First-principles data

ωB97X-D3(BJ) run on gaseous BH(CH3)2 finished: electric dipole moment = 0.48 D
PBE0-D3(BJ) run on gaseous [NbBr5]2 finished: molecular dipole moment = 0.00 D, energy of the highest occupied molecular orbital = -8.06 eV, calculated ΔE_HOMO-LUMO = 3.56 eV, E_ZPE = 25.4 kJ mol⁻¹, S⦵(298 K) = 691 J/(mol K), calculated harmonic wavenumber of the strongest IR absorption band = 310 1/cm
ωB97M-V without VV10//ωB97X-D3(BJ) run on gaseous GeF2, name: difluorogermylene finished: electric dipole moment = 2.74 D
ωB97M-V without VV10//ωB97X-D3(BJ) run on gaseous ZrF(NH2), name: amidofluorozirconium (remark: a ground state's spin is unsure) finished: electric dipole moment = 2.25 D